Computed values

Within r2SCAN+rVV10, the band of the O-H stretch of hydrogen-bonded OH bonded to Si (the 2nd highest in wavenumber of 3 such; one mode per cell) at the reacting site after the step O-H* + SiMe3(NMe2) → O-SiMe2(NMe2)* + CH4 on a-SiO2 with 4.1 surface OH sites per nm² (1.5 nm² cell) (remark: not checked against measurements; one small patch, and a learned potential made the glass; noisy force constants; the product may have lower forms) is found to have an infrared intensity I⊥ (per cell, field perpendicular to the surface plane) of 0.2 km/mol. Within r2SCAN meta-GGA, rock salt Zn0.67Mg0.33O with uncompensated vacancies on 2.08% of the O sites (stress-free, one quasi-random Zn32Mg16O47 cell) (remark: the same calculation in r2SCAN+rVV10 missed its lab check) is found to have an energy difference from the wurtzite phase, E − E_wurtzite of 77.5 meV per formula unit. The etch step COF2(g) → COF (on 1 Hf and 1 O) + F (on 1 Hf) (COF2 breaking its C-F bond) on bare monoclinic HfO2(-111) (1.31 nm² cell) was studied in rev-vdW-DF2//r2SCAN+rVV10 (remark: not checked against measurements), where its adsorption energy before reaction (negative if bound) equals -0.64 eV and its reaction energy ΔEr from the isolated reactants to the product equals -2.72 eV. Within r2SCAN+rVV10, the reaction H2(g) + Cl* → H* + HCl(g) (exchange with a surface group; the molecule's H atom bonds to the surface group's Cl atom, and the rest of the molecule stays on the surface) at a surface Ga atom on otherwise bare GaN(11-20) (a neighbouring N bears H, 1.14 nm² cell) is found to have a zero-point vibrational energy (ZPVE) correction to the adsorption energy of the reactant before it reacts of 0.10 eV and a ZPE contribution to the overall reaction energy, with reactants and products both at infinite separation of 0.07 eV.